a-Si$_3$N$_4$ with an areal density of 4.3 per nm² for NH$_2$ and 4.3 per nm² for NH, reaction N-H* + HfCl4 → N-HfCl3* + HCl at a full inhibitor layer of (3-aminopropyl)triethoxysilane (bound by APTES → SiC9H22NO3* + H*; 1.7 per nm²), less one molecule per cell,, surface cell area 1.16 nm², p = 10 Pa / transition-state theory on ωB97M-V//r²SCAN+rVV10 (remark: not checked against measurements; its edge-sharing tetrahedra may be unusually reactive; one patch of a glass that a learned potential made; the separated products may be too high; the slab has a lower form; with estimated vibrations) / Arrhenius activation energy of desorption of the gaseous product (250 °C): 0.69 eV / log10 of the rate constant of desorption of the gaseous product in s⁻¹ (250 °C): 9.1
a-HfO$_2$ with a surface OH coverage of 6.7 per nm², reaction C2H5* + H2O → C2H6O + H* at a full inhibitor layer of iodoethane (bound by EtI → C2H5* + I*; 1.7 per nm²), surface cell area 1.19 nm², p = 10 Pa / transition-state theory on optB88-vdW//r²SCAN+rVV10 (remark: r2SCAN+rVV10 missed its lab check on layers' densities and losses; one patch of a glass that a learned potential made; other bonds change too) / Arrhenius activation energy of desorption of the gaseous product (250 °C): 0.90 eV / log10 of the rate constant of desorption of the gaseous product in s⁻¹ (250 °C): 8.7
methylated a-SiO$_2$ slab modeling SiOCH, bearing 2.8 Si-CH$_3$ groups and 1.4 OH groups per nm², reaction [C7H17NO2Si]H* + Ru(EtCp)2 → [C7H17NO2Si]Ru(EtCp)* + EtCpH (Ru(EtCp)2 = bis(ethylcyclopentadienyl)ruthenium) at a full inhibitor layer of (3-aminopropyl)triethoxysilane (bound by APTES + H* → SiC7H18NO2* + C2H6O; 0.7 per nm²), surface cell area 1.45 nm², p = 10 Pa / transition-state theory on HSE06-D3(BJ)//r²SCAN+rVV10 (remark: not checked against measurements; one patch of a glass that a learned potential made; the separated products may be too high; the slab may have a lower form; with estimated vibrations) / Arrhenius activation energy of desorption of the gaseous product (250 °C): 0.74 eV / log10 of the rate constant of desorption of the gaseous product in s⁻¹ (250 °C): 12.1
Cu2O(100) with 5.6 bridging OH per nm² (a model of copper's native oxide), carrying the product of O-H* + Mo(NMe2)4 → O-Mo(NMe2)3* + HNMe2, reaction Mo(NMe2)3* + H2 → MoH(NMe2)2* + HNMe2, surface cell area 1.43 nm², p = 10 Pa / transition-state theory on optB88-vdW//r²SCAN+rVV10 (remark: not checked against measurements; a structure isn't fully relaxed) / Arrhenius activation energy of desorption of the gaseous product (250 °C): 0.81 eV / log10 of the rate constant of desorption of the gaseous product in s⁻¹ (250 °C): 10.0